Compound	Case	Theory	Remark	Result
amorphous SiO₂ with a surface OH density of 4.1 nm⁻²	etch step (*O)3SiF + FNO(g) → (*O)2SiF2 + *ONO (FNO breaking the Si-O back bond), at the Si atom initially bonded to one F (1.58 Å) and three O (1.60, 1.61, 1.63 Å), 1.60 Å bond cleaved, 1.45 nm² surface cell	transition-state theory on HSE06-D3(BJ)//r2SCAN+rVV10 with a CCSD(T) cluster correction	r2SCAN+rVV10 missed its lab check on barriers; a lower path may exist; one patch of a glass that a learned potential made; one site of one small amorphous model; the reference surface relaxed to a lower form; the surface is metastable, as it has a lower form	log10 of the forward rate per vacant site (s⁻¹) from the gas at a reactant partial pressure of 1 Torr and 25 °C -2.5; log10 of the forward rate per vacant site (s⁻¹) from the gas at a reactant partial pressure of 1 Torr and 250 °C -0.9; log10 of the forward rate per vacant site (s⁻¹) from the gas at a reactant partial pressure of 1 Torr and 600 °C 0.2; log10 of the rate constant in s⁻¹ for reaction from the adsorbed state at 25 °C 1.7; log10 of the rate constant in s⁻¹ for reaction from the adsorbed state at 250 °C 5.8; log10 of the rate constant in s⁻¹ for reaction from the adsorbed state at 600 °C 7.9
Si(100)-(2×1):Cl with one Cl on each dimer atom	etch step (*Ge)SiCl3 + Cl(g) → *Ge• + SiCl4(g) (Cl• breaking the last Si-Ge back bond, from the Si side; once the site has reacted with 2 Cl2; Ge in place of two of the site's Si neighbours), A = 1.18 nm² per surface cell	transition-state theory on RPBE//r2SCAN+rVV10	r2SCAN+rVV10 missed its lab check on barriers; includes the strain of a crowded layer; semilocal DFT tends to lower or remove radicals' barriers; without the halogen atom's spin-orbit coupling	base-10 logarithm of the forward rate per unoccupied site in s⁻¹, from the gas at 1 Torr, 25 °C 0.3; base-10 logarithm of the forward rate per unoccupied site in s⁻¹, from the gas at 1 Torr, 250 °C 2.2; base-10 logarithm of the forward rate per unoccupied site in s⁻¹, from the gas at 1 Torr, 600 °C 3.2
H/Si(001)-(2×1)	reaction Si2H6(g) + H* → SiH3* + SiH4(g) (exchange with a surface group; the molecule's Si atom gives one of its own H atoms to the leaving group, and takes the surface's) at a surface Ge atom next to Si, lateral cell area of 2.36 nm²	transition-state theory on ωB97M-V//r2SCAN+rVV10	not checked against measurements; a higher saddle may lie on the way	log10 of the rate in s⁻¹ per unoccupied site for gas-phase reactant at 1 Torr crossing the barrier at 400 °C -8.5; log10 of the rate in s⁻¹ per unoccupied site for gas-phase reactant at 1 Torr crossing the barrier at 600 °C -5.8; log10 of the rate in s⁻¹ per unoccupied site for gas-phase reactant at 1 Torr crossing the barrier at 800 °C -4.1; log10 of the rate in s⁻¹ per unoccupied site for gas-phase reactant at 1 Torr crossing the barrier at 1000 °C -2.9; log10 of the rate constant in s⁻¹ from the adsorbed state at 400 °C -1.3; log10 of the rate constant in s⁻¹ from the adsorbed state at 600 °C 2.0